Simulation summary

According to PBEsol, a sheet of Al6Se5S (remark: doubtful) has a m_e* of 0.51 m_0.
According to PBE, AgCu2Al3O6 (C2/m, no. 12) has a m_e* of 0.63 m_0.
At the PBEsol level, LaSc3O6 (P3m1, no. 156) shows a m_e* of 1.24 m_0.
According to PBEsol, SrO (P4/nmm, no. 129) has a m_e* of 0.37 m_0. As measured, SrO (Fm-3m) has an electron mass of 0.77 m_e (polaron, Hall mobility).
At the PBE level, KTcO4 (I4_1/a, no. 88) (at 3 gigapascals) shows a m_e* of 2.61 m_0.
According to r2SCAN, elpasolite (K2NaAlF6) has a m_e* of 0.53 m_0.
At the PBEsol level, CdZnS2 (P3m1) (+1.5% biaxial strain in the (11-20) plane) shows a m_e* of 0.14 m_0.
At the r2SCAN level, mullite-type Bi2Al4O9 shows a m_e* of 0.58 m_0.
At the GLLB-SC level, TiSi2GeO8 (P-1, no. 2) (at 4 gigapascals) (remark: doubtful) shows a m_e* of 2.15 m_0.
At the optB88-vdW level, Ba3SrTa2O9 (P6_3/mmc, no. 194) (remark: doubtful) shows a m_e* of 1.33 m_0.
According to r2SCAN, SrAl2ZrO6 (I-42m, no. 121) has a m_e* of 1.24 m_0.
According to PBE, SnGe3Si2N8 (Pm) (+1.5% shear strain between [010] and [001]) has a m_e* of 0.29 m_0.
According to mBJ, Mg3ZnSn2O8 (R-3m) has a m_e* of 0.38 m_0.
At the PBEsol level, Cd3BeSe3Te (P3m1, no. 156) shows a m_e* of 0.09 m_0.
According to PBEsol, InAl2As2Sb (Imm2, no. 44) has a m_e* of 0.06 m_0.
According to PBEsol, RbCl (Fm-3m, no. 225) (in the KCl lattice) has a m_e* of 0.39 m_0. In the lab, unstrained RbCl (Fm-3m) shows an electron mass of 1.03 m_e (polaron mass, cyclotron resonance).